| Formula | Symmetry | Theory | Result |
|---|---|---|---|
| SnGe₂Si₅ | R3m | DFT (PBEsol) | formation energy per atom 0.08 eV/atom |
| SrCdO₂ | R-3m | DFT (r2SCAN) | V/N 15.0 Å^3/atom |
| ScZrV2As2 | I4mm | r2SCAN+SOC | calculated E_g 0.00 eV |
| SrAg2Cu | R3m | DFT (r2SCAN) | bulk resistivity × MFP, basal plane 13.10 10⁻¹⁶ Ω m²; (ρλ)_c 21.94 10⁻¹⁶ Ω m² |
| La₆Sc₂SO | Fm-3m | hybrid DFT (HSE06) | V/N 30.6 Å^3/atom |
| MgPbZnSnTe4 | P2/m | DFT (r2SCAN) | crystallographic density D_x 6.588 g/cc; average nearest-neighbor distance 3.005 Å; unit-cell edge length a 7.544 Å; unit cell dimension b 4.324 Å; c-axis lattice parameter 7.585 Å; interaxial angle β in the conventional cell 109.4 ° |
| ZnRuGa | Pmmm | SOGGA | incompressibility 142 GPa |
| RhNiAl₂ | Cmmm | MACE-MPA-0 (machine-learned potential) | second-order elastic constant C44 112.4 GPa; Poisson's ratio (Hill) 0.318; aggregate compressional wave velocity V_P 6.452 km s⁻¹; S-wave velocity of the polycrystalline material 3.336 km s⁻¹; elastic-constant Debye temperature T_D 474.2 K |